Calculated properties

Formula & Space group & System & observed & Theory & Remark & Transverse elastic wave velocity in the polycrystal [km/s] & θ_D^el [K] \\
\hline
Bi2O4Pb & C2/m & - & - & PBEsol & - & 1.571 & 197.9 \\
AgCsSe2Zn & Cmme & - & - & PBEsol & - & 1.289 & 141.2 \\
Ni2PdPt2Ru & P4/mmm & - & - & PBEsol & - & 2.760 & 388.8 \\
PdY & Cmcm & in the YCu lattice & - & HSE06 & - & 2.068 & 246.8 \\
Eu4In3Mg & R-3m & - & - & PBEsol & - & 1.653 & 178.2 \\
SSb2Sr4 & I4/mmm & - & - & r²SCAN & - & 2.211 & 219.7 \\
Al2In2PSb3 & P-4m2 & - & - & r²SCAN & - & 2.515 & 268.5 \\
GaInN4SnZn & Amm2 & Cm-type order, 50% pairs of dissimilar atoms & - & PET-OMat-S (machine-learned potential) & - & 3.271 & 450.8 \\
CaTiCl6 & R-3 & - & - & r²SCAN & - & 2.376 & 266.8 \\
ordered Ta0.5Nb0.5W3 & Amm2 & - & - & PET-OMAD-S (machine-learned potential) & - & 2.367 & 313.0 \\
CaFeGe2Pd & I-4m2 & - & - & r²SCAN & not the ground state & 2.531 & 320.5 \\
CaRhCoP2 & I-4m2 & - & - & PBEsol & - & 3.615 & 490.1 \\
niobium diboride (NbB2) & P63/mmc & in the WB2 lattice & unstrained NbB2 (P6/mmm): Debye temperature = 606 K (calorimetric, low temperature, acoustic modes only convention, low-temperature heat capacity) & r²SCAN & doubtful & 6.120 & 964.0 \\
tetragonal caesium lead iodide & - & - & - & PBEsol & - & 1.119 & 103.5 \\
Al6NiTi & C2 & - & - & MACE-MPA-0 (machine-learned potential) & - & 3.590 & 487.6 \\
Al2CoMnPt2Ti2 & C222 & C222 ordering & - & PET-OMat-S (machine-learned potential) & - & 2.720 & 376.8 \\